Calculated properties

Mn2GeBr6 [C2/m], sheet, 1 layer
functional: vdW-DF-C09
heat of formation: -0.9 eV atom⁻¹

Al5Co3Ni4Ti2 [P4mm]
functional: PET-OMat-S (machine-learned potential)
heat of formation: -0.6 eV atom⁻¹

Y3CuZnAg [I4/mmm]
functional: PET-OMAD-S (machine-learned potential)
heat of formation: -0.3 eV atom⁻¹

CoPd3V12 [Fm-3]
functional: DFT (r2SCAN)
heat of formation: -0.2 eV atom⁻¹

PdNi6 [R-3m]
functional: MACE-MPA-0 (machine-learned potential)
heat of formation: 0.1 eV atom⁻¹

Ag2SSe2 [C2/m]
functional: PET-OMat-S (machine-learned potential)
heat of formation: 0.0 eV atom⁻¹

Ti2TaSi2 [P4/mbm]
functional: OFR2
remark: doubtful: it includes the strain energy of another functional's geometry
heat of formation: -0.8 eV atom⁻¹

Al6La2Pd7Pt [Pm]
functional: DFT (r2SCAN)
heat of formation: -0.9 eV atom⁻¹